Calculated properties

At the TASK on r2SCAN geometries level, Ti-doped GaN (P63mc, 6.25% of Ga sites substituted, 2.7×10²¹ cm⁻³) (neutral-dopant supercell, cell held at the pristine r2SCAN lattice, mirror-only site symmetry, spin-orbit coupling omitted) (remark: not checked against measurements; another form is close in energy, and other methods may prefer it; dopant states pin the Fermi level, so the carrier count is an estimate) shows a minority-channel Ti d-level centroid in the conduction band, E − E_VBM of 5.49 eV, a bottom of the minority-spin Ti d level in the conduction band above the valence band edge of 4.64 eV, an upper band edge of the Ti d level (minority spin) in the CB above the VB edge of 7.04 eV, a degree of filling of the minority-spin titanium d impurity level lying in the conduction band of 0.0 % and a fraction on the titanium atom of the minority-spin Ti d level in the conduction band of 61 %.